beta-Ga2O3 (space group C2/m), vacancy on O's site, threefold (two tetrahedral Ga neighbors) O site, neutral, 1e20 defects/cm³, averaged over directions | r2SCAN + T-matrix and Boltzmann transport (remark: this method missed its lab check; a lower structure may have been missed; this charge state may not be the stable one) | lattice contribution to the thermal conductivity at 200 K 26.6 W/mK | lattice contribution to the thermal conductivity at 400 K 12.3 W/mK | lattice contribution to the thermal conductivity at 600 K 8.14 W/mK
alpha-Al2O3, niobium replacing aluminum, defect conc. 1E20/cm3, q = -1, 3 unpaired e⁻, directional avg., excl. free-carrier scattering | PBEsol (partly with r2SCAN force constants) + T-matrix and Boltzmann transport (remark: the same calculation in r2SCAN missed its lab check on dopants that give free carriers; the defect's scattering is probably a little low; leaves out scattering by the defect's spin or reorientation) | lattice contribution to the thermal conductivity at 200 K 41.4 W/mK | lattice contribution to the thermal conductivity at 400 K 19.6 W/mK | lattice contribution to the thermal conductivity at 600 K 13.5 W/mK
diamond (C), scandium substitutional, 1×10²⁰ cm⁻³ of defects in the -1 charge state, neglecting phonon-carrier scattering | PBEsol (partly with r2SCAN force constants) + T-matrix and Boltzmann transport (remark: the same calculation in r2SCAN missed its lab check on dopants that give free carriers; may not be converged in the phonon mesh; from a small supercell, whose images affect the defect strongly) | lattice contribution to the thermal conductivity at 200 K 621 W/mK | lattice contribution to the thermal conductivity at 400 K 430 W/mK | lattice contribution to the thermal conductivity at 600 K 384 W/mK
beta-SiC, nitrogen replacing carbon, 1×10²⁰ cm⁻³ of defects in the +1 charge state, neglecting phonon-carrier scattering | r2SCAN + T-matrix and Boltzmann transport (remark: this method missed its lab check on dopants that give free carriers; the defect's scattering is probably a little low; the change in the bonds probably reaches beyond the atoms calculated) | lattice contribution to the thermal conductivity at 200 K 897 W/mK | lattice contribution to the thermal conductivity at 400 K 329 W/mK | lattice contribution to the thermal conductivity at 600 K 201 W/mK
diamond cubic Si, zinc interstitial defect, neutral, defect concentration 1 × 10²⁰ cm⁻³ | HSE06 (partly with r2SCAN force constants) + T-matrix and Boltzmann transport (remark: the same calculation in r2SCAN missed its lab check; from a small supercell, whose images affect the defect strongly) | lattice contribution to the thermal conductivity at 200 K 116 W/mK | lattice contribution to the thermal conductivity at 400 K 62.8 W/mK | lattice contribution to the thermal conductivity at 600 K 44.4 W/mK
wurtzite AlN (space group P63mc), La on Al's site, neutral, 1e20 defects/cm³, averaged over directions | r2SCAN + T-matrix and Boltzmann transport (remark: this method missed its lab check) | lattice contribution to the thermal conductivity at 200 K 134 W/mK | lattice contribution to the thermal conductivity at 400 K 89.5 W/mK | lattice contribution to the thermal conductivity at 600 K 67.5 W/mK
B1 MgO, phosphorus replacing oxygen, 1×10²⁰ cm⁻³ of defects in the -1 charge state, neglecting phonon-carrier scattering | PBEsol (partly with r2SCAN force constants) + T-matrix and Boltzmann transport (remark: the same calculation in r2SCAN missed its lab check on dopants that give free carriers; the defect's scattering is probably a little low) | lattice contribution to the thermal conductivity at 200 K 55.5 W/mK | lattice contribution to the thermal conductivity at 400 K 29.4 W/mK | lattice contribution to the thermal conductivity at 600 K 19.9 W/mK
rhombohedral ZnInGaO4 (space group R3m), scandium replacing gallium, ordered supercell, charge state 0, 1E+20 defects/cc, isotropic average | PBEsol (partly with r2SCAN force constants) + T-matrix and Boltzmann transport (remark: the same calculation in r2SCAN missed its lab check; the real, disordered material conducts heat much less well) | lattice contribution to the thermal conductivity at 200 K 39.3 W/mK | lattice contribution to the thermal conductivity at 400 K 15.9 W/mK | lattice contribution to the thermal conductivity at 600 K 9.89 W/mK
cubic In2O3, magnesium interstitial defect, 1×10²⁰ cm⁻³ of defects in the +2 charge state, neglecting phonon-carrier scattering | r2SCAN + T-matrix and Boltzmann transport (remark: this method missed its lab check on dopants that give free carriers; the defect's scattering is probably a little low) | lattice contribution to the thermal conductivity at 200 K 18.5 W/mK | lattice contribution to the thermal conductivity at 400 K 8.65 W/mK | lattice contribution to the thermal conductivity at 600 K 5.91 W/mK
zinc blende GaAs (space group F-43m), strontium replacing gallium, off-centre Sr configuration, q = -1, n_def = 1 × 10^20 cm^-3, phonon–electron scattering omitted | HSE06 (partly with r2SCAN force constants) + T-matrix and Boltzmann transport (remark: the same calculation in r2SCAN missed its lab check on dopants that give free carriers; the defect's scattering is probably a little low; from a small supercell, whose images affect the defect strongly) | lattice contribution to the thermal conductivity at 200 K 23.3 W/mK | lattice contribution to the thermal conductivity at 400 K 14.7 W/mK | lattice contribution to the thermal conductivity at 600 K 10.8 W/mK
c-BN, arsenic interstitial defect, 1×10²⁰ cm⁻³ of defects in the +3 charge state, neglecting phonon-carrier scattering | r2SCAN + T-matrix and Boltzmann transport (remark: this method missed its lab check on dopants that give free carriers; the defect's scattering is probably a little low) | lattice contribution to the thermal conductivity at 200 K 346 W/mK | lattice contribution to the thermal conductivity at 400 K 195 W/mK | lattice contribution to the thermal conductivity at 600 K 173 W/mK
diamond-cubic Ge (space group Fd-3m), interstitial H, charge -1, no free-carrier scattering, 1e20 defects/cm³ | PBEsol (partly with r2SCAN force constants) + T-matrix and Boltzmann transport (remark: the same calculation in r2SCAN missed its lab check on dopants that give free carriers; from a small supercell, whose images affect the defect strongly; the host's gap nearly or wholly closes in this functional; sensitive to a small gap between the defect's levels) | lattice contribution to the thermal conductivity at 200 K 54.8 W/mK | lattice contribution to the thermal conductivity at 400 K 28.4 W/mK | lattice contribution to the thermal conductivity at 600 K 18.8 W/mK
zinc blende Ge0.5Si0.5 (space group F-43m), boron replacing germanium, modeled as ordered, q = -1 defects at 1E20/cm³, no phonon scattering by electrons or holes | PBEsol (partly with r2SCAN force constants) + T-matrix and Boltzmann transport (remark: the same calculation in r2SCAN missed its lab check on dopants that give free carriers; the real, disordered material conducts heat much less well) | lattice contribution to the thermal conductivity at 200 K 96.8 W/mK | lattice contribution to the thermal conductivity at 400 K 51.8 W/mK | lattice contribution to the thermal conductivity at 600 K 35.7 W/mK
zinc blende AlAs, phosphorus replacing aluminum, neutral, defect concentration 1 × 10²⁰ cm⁻³ | HSE06 (partly with r2SCAN force constants) + T-matrix and Boltzmann transport (remark: the same calculation in r2SCAN missed its lab check; from a small supercell, whose images affect the defect strongly; the force constants are rough) | lattice contribution to the thermal conductivity at 200 K 31.6 W/mK | lattice contribution to the thermal conductivity at 400 K 21.0 W/mK | lattice contribution to the thermal conductivity at 600 K 15.9 W/mK
alpha-GaN, oxygen interstitial defect, direction-averaged, at a neutral defect density of 1e20 cm^-3 | r2SCAN + T-matrix and Boltzmann transport (remark: this method missed its lab check; rough, as an atom is too loosely held to be harmonic) | lattice contribution to the thermal conductivity at 200 K 130 W/mK | lattice contribution to the thermal conductivity at 400 K 80.7 W/mK | lattice contribution to the thermal conductivity at 600 K 60.3 W/mK
cubic InP (space group F-43m), arsenic replacing indium, neutral, defect concentration 1 × 10²⁰ cm⁻³ | HSE06 (partly with r2SCAN force constants) + T-matrix and Boltzmann transport (remark: the same calculation in r2SCAN missed its lab check; from a small supercell, whose images affect the defect strongly) | lattice contribution to the thermal conductivity at 200 K 22.5 W/mK | lattice contribution to the thermal conductivity at 400 K 14.3 W/mK | lattice contribution to the thermal conductivity at 600 K 10.5 W/mK